Calculated properties

Compound & Space group & System & Method & Theoretical bandgap energy [eV] \\
\hline
RhAl3S6 & R-3 & +0.8% uniaxial strain along [0001] & HSE & 1.99 \\
ZnHg3S4 & Amm2, #38 & - & r²SCAN & 0.38 \\
CsNaPdH2 & I4mm & -0.75% biaxial strain in the (001) plane & r²SCAN+D3(BJ)-ATM & 0.58 \\
ZnSbAs2 & Cm, #8 & same cell size and shape as SnSbAs2 & HISS & 0.00 \\
C7Si & R3m, #160 & - & GGA-PBEsol & 0.77 \\
CaAgSCl & R3m, #160 & - & DD-PBE0 & 3.38 \\
Ba4SeTe3 & Cmmm, #65 & - & revM11 & 6.71 \\
Al3InPAsSb2 & Amm2 & on the lattice of Al3GaPAsSb2 & HISS & 1.47 \\